DFT results

| crystal | symmetry | case | measured | method | computed band gap [eV] |
|---|---|---|---|---|---|
| Y6ZnGe2S14 | P3 | - | - | GW (G₀W₀@r2SCAN) | 3.47 |
| monoclinic Cr2TiN2 | C2/m | spin-paired calculation | - | DFT-r2SCAN | 0.00 |
| orthorhombic BiCr2O5 | P2_12_12_1 | - | - | DFT-r2SCAN | 1.03 |
| FeTe2 | P-3m1 | - | FeTe2 (Pnnm): band gap = 0.92 eV (thermal gap) | rev-vdW-DF2 | 0.00 |
| Cu4GeSi3O12 | Pmm2 | - | - | r2SCAN+U+rVV10 | 2.71 |
| tetragonal Ba2Fe3O6(O2) | I-42m | - | - | DFT-HSE06 | 3.15 |
| hexagonal YMgCu4 | P6_3mc | - | - | DFT-r2SCAN | 0.00 |
| orthorhombic Y3Rh2Sb3 | Cmcm | - | - | DFT-r2SCAN | 0.00 |
| monoclinic Hf3Ta2InGaSi | P2_1/m | - | - | DFT-HSE06 | 0.00 |
| Rb2SrMn4P4 | I4/mmm | - | - | DFT-HSE06 | 1.34 |
| Ni5B3 | C2/c | - | - | DFT-r2SCAN | 0.00 |
| Cu2FeAlO5 | P2/c | - | - | r2SCAN+U | 0.49 |
| monoclinic MgSn(AsO4)2 | C2/m | - | - | DFT-HSE06 | 3.68 |
| Li4OCl2 | I4/mmm | - | - | DFT-HSE06 | 6.69 |
| Ca2AlOsO6 | P21/c | - | - | DFT-r2SCAN | 0.89 |
| orthorhombic AgGeF3 | Cmc2_1 | - | - | DFT-r2SCAN | 3.49 |